Simulation summary

[r²SCAN+D3(BJ)-ATM] Cd2GeSiN4 (space group I-4), on the lattice of Zn2GeSiN4: lowest q = 0 optical phonon frequency ν_opt (minus sign if imaginary) = 107.7 1/cm, average high-frequency dielectric constant = 5.240, orientationally averaged refractive index in the long-wavelength limit = 2.289, birefringence Δn (n_e − n_o) = -0.026
[DFT (PBEsol)] ScPdAg (space group I4mm), on the lattice of ScAuAg: basal-plane ρλ = 13.20 10⁻¹⁶ Ω m², c-axis resistivity–mean free path product = 11.17 10⁻¹⁶ Ω m²